Task: estimate the mBEEF result for Si2H8NO2P (P21/c) (remark: doubtful: it includes the strain energy of another functional's geometry).
Answer: formation energy -0.55 eV atom⁻¹

Task: estimate the HSE06 result for Sc₃Pd₂Cu (P3̄m1, #164).
Answer: formation energy -0.80 eV atom⁻¹